1. Ti$_{2}$Hf (#12), +2.4% strain applied along the [001] axis: PET-OMat-S (machine-learned potential) energy relative to the unstrained cell 3.810 meV/atom, uniaxial stress, positive in tension 2.612 GPa
2. AgTaO3 (Pm-3m), -3% biaxial strain in the (001) plane: CHGNet 0.3.0 (machine-learned potential) energy relative to the unstrained cell 33.99 meV/atom, mean in-plane stress, positive in tension -15.02 GPa
3. PbI$_{2}$, 2D slab, biaxial in-plane strain ε = +2%: PBEsol energy relative to the unstrained cell 2.630 meV/atom, mean in-plane stress, positive in tension 0.345 N/m
4. 3C-SiC, ε$_{biax}$ = +1% in the (111) plane: PET-OMAD-S (machine-learned potential) energy relative to the unstrained cell 3.560 meV/atom, mean in-plane stress, positive in tension 5.390 GPa
5. V$_{3}$TiO$_{6}$ (#146), ε$_{biax}$ = +1% in the (0001) plane: PBE (remark: doubtful: it includes the strain energy of another functional's geometry) energy relative to the unstrained cell -5.335 meV/atom
6. MoWTa$_{2}$Se$_{8}$ (#25), ε$_{biax}$ = +3.6% in the (010) plane: PBE+D3(BJ) energy relative to the unstrained cell 30.11 meV/atom, mean in-plane stress, positive in tension 6.417 GPa
7. Si3Sb4 (P63/m), +3% uniaxial strain along [1-100]: PBEsol energy relative to the unstrained cell 3.192 meV/atom, uniaxial stress, positive in tension 1.082 GPa
8. orthorhombic NiSi (#62), shear strain of +3% between the [010] and [100] directions: PET-OMat-S (machine-learned potential) (remark: doubtful: it relaxed to a cell whose proportions differ from the given one's by over 8%) energy relative to the unstrained cell 4.022 meV/atom, shear stress 3.541 GPa
9. CuPt-ordered In$_{2}$AsSb, ε$_{biax}$ = +1.6% in the (11$\bar{2}$0) plane: PET-OMat-S (machine-learned potential) energy relative to the unstrained cell 4.249 meV/atom, mean in-plane stress, positive in tension 1.238 GPa
10. 2H-WSe$_{2}$, ε$_{biax}$ = +3% in the (0001) plane: PBE+D3(BJ) energy relative to the unstrained cell 24.09 meV/atom, mean in-plane stress, positive in tension 6.243 GPa
11. SnGeSb4Te8 (C2/m), -2.4% biaxial strain in the (100) plane, other dimensions held: MACE-MPA-0 (machine-learned potential) energy relative to the unstrained cell 10.02 meV/atom, mean in-plane stress, positive in tension -2.257 GPa
12. BN (#187), shear strain of +0.75% between the [1$\bar{1}$00] and [0001] directions: vdW-DF-cx energy relative to the unstrained cell 0.014 meV/atom, shear stress 0.069 GPa